Simulation summary

| crystal | symmetry | system | theory | remark | result |
|---|---|---|---|---|---|
| Pd₂Si | P6̄2m | point defect In_Si, energetically preferred site among the inequivalent ones | r2SCAN | not checked against measurements | dissolution energy of In with elemental bulk In and Si as reference states 0.43 eV |
| the reaction CH3CH2OH* → CH3CHOH* + H* on Ru(0001) precovered with 9.8 CO per nm² | - | 1.02 nm² cell | RPBE//rev-vdW-DF2 | the barrier may be too high, as the path starts above the reactants' lowest state; it binds differently on the clean surface | ΔE_TS relative to the clean surface (gas-phase reference for both) 1.16 eV |
| reaction AlCpI* → Al(Cp)* + I* on Al/Co-terminated CoAl(110) | - | - | harmonic transition-state theory on RPBE//rev-vdW-DF2 | an adsorbate's ring lies on the surface, and has nearly left its metal; close to its periodic image, so may depend on the cell's size; an earlier saddle may be higher | log10 of the forward rate constant in s⁻¹ at 200 °C 5.0; log10 of the forward rate constant in s⁻¹ at 300 °C 6.2; log10 of the forward rate constant in s⁻¹ at 400 °C 7.1 |
| pristine Mo(110) | - | band of the up-and-down vibration of H bonded to three Mo (mixed with the in-plane vibration of H bonded to three Mo; one mode per cell) at the reacting site after the step SiH4 → SiH3* + H*, 1.1 nm² supercell | r2SCAN+rVV10 | not checked against measurements; the product may have lower forms | IR band intensity per simulation cell (electric field along the surface normal) 0.2 km/mol |
| the reaction Al(CH3)2ClF* → Al(CH3)ClF* + CH3* on Al/Ru-terminated RuAl(110) | - | - | rev-vdW-DF2 | the barrier may be too low, as DFT didn't follow the whole path | r(Al···C) of the scissile bond in the transition structure 3.25 Å; magnitude of the imaginary vibrational wavenumber at the saddle point, slab kept rigid 53 cm^-1; Q_ads^TS (Bader, net) -0.78 e; ΔZPE‡ (forward) -0.04 eV |
| surface formed by adsorbing 3.5 O per nm² on clean NiSi(010) (Miller indices in the Pnma cell whose shortest axis is b) | - | reaction O(g) → O(surface), surface unit cell of 1.13 nm² | rev-vdW-DF2//r2SCAN+rVV10 | not checked against measurements; a rebuilt layer, which a real surface needn't reach; the starting surface has a lower form | mean energy of reaction for building up this coverage from zero -6.81 eV |
| θ-CuAl₂(001)/WC-type TaN(0001) coincidence interface with Al and N terminations respectively, Si on an Al site | - | area per solute 1.08 nm², supercell with 3:15 surface cells, rotation angle 15°, in-plane strains in TaN of 0.1% and -3.7% | r2SCAN | not checked against measurements; an idealized interface, with no sites tried inside the TaN; may depend strongly on the coverage; the conductor would break within itself first; the fracture surfaces are metastable | ΔE_FS of a substitutional solute, bulk CuAl₂ site to CuAl₂ fracture surface (negative if bound) -0.58 eV |
| amorphous gallium zinc oxide with an atomic Ga:Zn ratio of 1:1 | - | O atom (bonded to 2 Ga and 2 Zn; 3.82 Å from the defect) at interstitial H (charge -1; as a hydroxyl; nearest metals Zn at 2.2 Å, Zn at 2.5 Å, Ga at 2.7 Å, Ga at 2.8 Å and Ga at 3.0 Å) | HSE06 on r2SCAN geometries | such values missed their lab check; a learned potential made the glass; metals trap two of the electrons | oxygen-17 quadrupolar coupling C_Q 3.55 MHz |
| zinc-blende GaP | F-43m | O on P's site next to a vacancy of Ga, charge 0, spin 1, about C3v symmetry, nucleus: P with 4 Ga at 2.36 to 2.39 Å, 3.93 Å from the atom with the most spin, mean of 6 alike | HSE06 | the isotropic part lacks core polarization | smallest-magnitude principal value of the ³¹P hyperfine tensor 5.67 MHz; ³¹P principal hyperfine coupling constant (intermediate in magnitude) 6.00 MHz; strongest principal phosphorus-31 hyperfine coupling 29.5 MHz |
| gaseous Zr(tBu)(OMe)3 | - | name: (tert-butyl)trimethoxozirconium | ωB97M-V//ωB97X-D3(BJ) | - | positive-ion energy change on relaxing from the neutral's geometry -0.78 eV |
| atomic I coadsorbed with acetylacetonate on Rh(111) (acac preadsorbed at 1.9 per nm²) | - | 1.57 nm² cell, acac: acetylacetonate | r2SCAN+rVV10//rev-vdW-DF2 | the same calculation in rev-vdW-DF2 missed its lab check on clean surfaces; the slab's lower magnetic state isn't used; the clean surface's cell may differ in width | change in E_ads with respect to the pristine surface (positive = less strongly bound) 0.02 eV |
| reaction SiH₃Cl* → SiH₂Cl* + H* on Si-terminated Mo₃Si(110) precovered with 3.7 N(CH₃)₂ per nm² | - | 1.35 nm² surface supercell | harmonic transition-state theory on r2SCAN+rVV10//rev-vdW-DF2 | the same calculation in rev-vdW-DF2 missed its lab check on clean surfaces' barriers; an adsorbed state may be short-lived; the layer rearranges into a higher form than its reference, and a lower one may exist; the search may have missed a lower arrangement of the layer | log10 of the forward rate constant in s⁻¹ at 200 °C 10.5; log10 of the forward rate constant in s⁻¹ at 300 °C 11.0; log10 of the forward rate constant in s⁻¹ at 400 °C 11.4 |
| diamond cubic Si | Fd-3m | Zn on Si's site next to interstitial Cr, charge -1, spin 5/2, about C3v symmetry, nucleus: Si with 4 Si at 2.36 to 2.41 Å and 1 Cr at 2.77 Å, 2.77 Å from the atom with the most spin, mean of 3 alike | PBEsol on HSE06 geometries | - | atomic spin population (Voronoi partitioning) 0.065 electrons |
| bare Ir(111) | - | band of the scissor of CH2 bonded to C and Zn (one mode per cell) at the reacting site after the step ZnEt2 → ZnEt* + Et*, 1.0 nm² cell | PBEsol | such values missed their lab check in r2SCAN+rVV10; the product may have lower forms | harm. freq. 1377 cm^-1 |
| fluorinated monoclinic HfO2(-111), with 18.3 F per nm² | - | surface Hf atom (bonded to 3 O and 4 F, and to F of the adsorbate; 2.0 Å below the adsorbate-free surface's top heavy atom) beside reacted SF4 (split into F3S (with no bond to the surface) and F (on Hf)), coverage 0.76 per nm² | PBEsol ΔSCF on r2SCAN+rVV10 geometries | its lab check passed, but had no case like this; the surface is metastable, as it has a lower form; other products may be lower; less sure for a transition metal in a compound | Hf 4f7/2 BE shift from the substrate signal 1.00 eV |
| the aqueous cleavage of the Si-N bond of Si(OSi(OH)3)(OH)2-NHSiH3 (a cluster model of nitride with silica on it) by H2PO4⁻ | - | 3 further explicit waters, etchant at 1 mol/L, associative path | PBE0-D3(BJ)/SMD//B3LYP-D4 | this method missed its lab check; ωB97M-V's Si-N barriers are far below those from measured etch rates | activation free energy at 25 °C (largest rise from the reactants or any earlier minimum) 47.2 kJ mol⁻¹; log10 of the per-bond transition state theory rate in s⁻¹ at 25 °C in 1 M etchant 4.5 |
| HfF₄(100) + 1 HfF₄ unit | - | reaction Hf* + 4 F* + 4 H2(g) → HfH4(g) + 4 HF(g) at the added Hf atom (originally bonded to 6 F), surface unit cell of 1.52 nm² | rev-vdW-DF2//r2SCAN+rVV10 | r2SCAN+rVV10 missed its lab check on which materials etch | overall reaction energy per atom removed 10.80 eV |
| O vacancy in the interfacial region between Al₂O₃ and the Ga-terminated GaAs(001) substrate | - | 1.3 Å into the amorphous Al2O3 from interface 2, the lower cation-terminated (001) face of GaAs against Al2O3, at a site bonded to 2 Al + 1 Ga | HSE06 | one site in one model | net spin magnetic moment in charge state 0 0.00 μ_B; shortest interatomic distance across the vacant site, Al-Ga, for charge state q = 0 3.04 Å |
| gaseous triaz | - | name: the neutral radical of the 1,3-diisopropyltriazenido ligand | CCSD(T)//ωB97X-D3(BJ) | - | adiabatic IP 6.49 eV; EA (adiabatic) 1.95 eV |
| amorphous indium zinc oxide with an atomic In:Zn ratio of 1:1 | - | O atom (neighbours Zn at 1.95 Å (which has 4 O), In at 2.09 Å (5 O), In at 2.16 Å (6 O), In at 2.23 Å (5 O); 2.56 Å from the defect) at an O vacancy holding one H (charge +1; as H on metal; the missing O was bonded to 3 In and 1 Zn; nearest metals Zn at 1.8 Å, In at 2.2 Å, In at 2.3 Å, In at 2.8 Å and In at 2.9 Å) | r2SCAN | such values missed their lab check; a learned potential made the glass | oxygen-17 quadrupolar coupling C_Q -1.77 MHz; η_Q 0.83 |
| a free-standing (111) film of 6 cation layers cut from monoclinic (P21/c) Hf0.5Zr0.5O2 | - | Hf and Zr in alternate planes, bare, doped with 1 Si for Hf per 49 Å² cell, dopants in the second cation layer | r2SCAN+rVV10 | not checked against measurements | solution energy with α-cristobalite consumed and monoclinic HfO₂ released 1.550 eV per Si; doping-induced shift of the dopant-side vacuum level relative to the far-side vacuum level -0.01 eV |
| protolytic elimination of HI from SiH₂I₂ + HBr to form SiH₂BrI in the gas phase | - | - | PW6B95-D3(BJ)//ωB97X-D3(BJ) | the same calculation in ωB97M-V missed its lab check on activation energies | 298 K activation enthalpy for the singlet channel measured from the separated-reactant asymptote 134.6 kJ mol⁻¹ |
| AlOs | Pm3̄m | Pt diffusion by exchange with a vacancy, on the Al sublattice, in a pair with one Al vacancy | r2SCAN | in the lowest pair an atom of Os has filled the Al vacancy and left its own site empty | QTAIM charge of Pt in the ground-state configuration -0.63 e; magnetic moment of Pt in the lowest-energy state 0 μ_B; relaxation volume in the lowest-energy state 0.5 Å^3; d_min(Pt-Os) in the lowest-energy configuration 2.59 Å; d_min(Pt-Al) in the lowest-energy configuration 2.81 Å |
| atomic hydrogen adsorbed on the Al-terminated (110) surface of Al₃Ti with 3.6 preadsorbed CH₃CH(CH₃)O per nm² | - | 1.4 nm² surface supercell | optB88-vdW//rev-vdW-DF2 | the same calculation in rev-vdW-DF2 missed its lab check on clean surfaces | formation energy referenced to gas-phase H₂ -0.35 eV; change in E_ads with respect to the pristine surface (positive = less strongly bound) -0.21 eV |
| CH₃C(CH₂)CH₂ adsorbed on the Hf/N-terminated HfN(100) surface | - | - | rev-vdW-DF2 | this method missed its lab check | formation energy w.r.t. CH₄(g) + H₂(g) 2.07 eV |
| a-InGaZnO (In:Ga:Zn = 2:3:1) | - | O atom (bonded to 1 In and 2 Ga; 2.88 Å from the defect) at an O vacancy holding one H (charge -1; as H on metal; the missing O was bonded to 1 In, 1 Ga and 1 Zn; nearest metals In at 1.8 Å, Zn at 2.1 Å, Ga at 2.3 Å, In at 3.2 Å and In at 3.3 Å) | r2SCAN | such values missed their lab check; a learned potential made the glass; it may ionize in a larger cell; metals trap two of the electrons, and in HSE06 such forms are almost never as stable as charge +1; includes a lasting rearrangement of the glass | oxygen-17 quadrupolar coupling C_Q 3.68 MHz; η_Q 0.34 |
| gas-phase ligand exchange between PtH₃F₃ and BH₃ to form PtH₄F₂ and BH₂F | - | - | ωB97X-D3(BJ) | a species has a lower, rearranged form; a species is a high-lying triplet, not what would really form | r(Pt–H) for the bond formed in the first product 1.61 Å; Mayer's bond order for the new platinum-hydrogen bond in the first-listed product 0.74; Hirshfeld charge q(Pt) in the first product 0.53 e |
| the reaction Ni(CH2CHCH2)(Cp)* → Ni(cyclo[CCHCHCHCH])(CH2CHCH2)* + H* on Ni-terminated δ-Ni2Si(100) (axes b < a < c) precovered with 2.9 N(CH3)2 per nm² | - | 1.05 nm² cell | harmonic transition-state theory on RPBE//rev-vdW-DF2 | the layer rearranges into a higher form than its reference, and a lower one may exist; may be too fast, as any rise to the separated fragments isn't counted | log10(s_r) at 300 °C, with s_r the reactive sticking coefficient without blocking by the layer -21.4 |
| InAl7N8 | Cm | Pd on In's site, an ordered alloy | HSE06 | - | nearest-neighbour Pd–N distance, charge state -1 2.11 Å; Pd off-site displacement, q = -1 0.07 Å; nearest-neighbour Pd–N distance, charge state -2 2.11 Å; Pd off-site displacement, q = -2 0.33 Å; nearest-neighbour Pd–N distance, charge state -3 2.12 Å; Pd off-site displacement, q = -3 0.48 Å |
| amorphous gallium zinc oxide with an atomic Ga:Zn ratio of 1:5 | - | O atom (bonded to 1 Ga and 2 Zn; 2.91 Å from the defect) at an O vacancy holding one H (charge +1; as H on metal; the missing O was bonded to 1 Ga and 3 Zn; nearest metals Ga at 1.8 Å, Zn at 2.0 Å, Zn at 2.5 Å, Zn at 2.7 Å and Ga at 3.2 Å) | LAK on r2SCAN geometries | such values missed their lab check; a learned potential made the glass | oxygen-17 quadrupolar coupling C_Q 3.75 MHz |
| wurtzite ZnO | - | Al_Zn-Cu_Zn, charge 0, atom: O with 1 Al at 1.80 Å and 3 Zn at 2.02 to 2.03 Å, 1.8 Å from the defect | PBEsol ΔSCF on r2SCAN geometries | such values missed their lab check | E_B(O 1s) − E_B(O 1s, perfect crystal) 0.57 eV |
| interstitial H near the interface of amorphous Al2O3 on amorphous SiO2 | - | 4.3 Å into the amorphous SiO2 from interface 2, bonded to 1 O at charge +1, bonded to 1 Si at charge -1, Fermi level at the VBM of amorphous Al2O3, against H2 molecules | r2SCAN | one site in one model; not checked against measurements | defect formation energy in charge state -1 4.62 eV |